Computed values

According to DFT-r2SCAN, tantalum replacing indium (6-fold site) in Ni<sub>2</sub>In<sub>3</sub> (P-3m1, no. 164) (sublattice concentration 1/18) has an electronic DOS in a window of about ±0.4 eV centered on the Fermi energy of 0.362 states/eV per atom. According to DFT-PBEsol, a neutral Bi vacancy in USbBi (P4/nmm) (24-atom cell, from the pure elements) has an E<sub>f</sub> of 1.24 eV. According to PBEsol+DMFT, GdCo9Si2 (I41/amd) has a largest screened d-shell local moment in the paramagnetic phase of 0.453 Bohr magnetons and a largest instantaneous d-electron local moment of 1.480 Bohr magnetons. According to HISS, the (110) Cs<sub>2</sub>Sb surface (Pnma, no. 62) (8.8 Å thick) has an ionization potential of 1.40 eV. At the DFT-PBEsol level, Pd<sub>3</sub>Bi<sub>2</sub>S<sub>2</sub> (I2<sub>1</sub>3, no. 199) shows an electronic DOS in a window of about ±0.4 eV centered on the Fermi energy of 0.283 states/eV per atom. According to DFT-r2SCAN, In<sub>2</sub>Au<sub>2</sub>Sn (P2<sub>1</sub>/m, no. 11) has a volume per atom of 24.3 A^3/atom. According to DFT-r2SCAN, In substituting for Ni (4-fold site) in Ni2VS4 (Imma) (1 in 8) (remark: doubtful) has an electronic DOS in a window of about ±0.4 eV centered on the Fermi energy of 0.462 states/eV per atom, a spin polarization near the Fermi level of 27.66 %, a net spin magnetization integrated over the cell of 1.9 Bohr magnetons and a largest single-site spin moment (m<sub>max</sub>) of 1.306 Bohr magnetons. At the OFR2 level, tellurium replacing bismuth in InBi (P4/nmm, no. 129) (sublattice concentration 1/16) (remark: doubtful: it includes the strain energy of another functional's geometry) shows a substitution energy of -0.53 eV.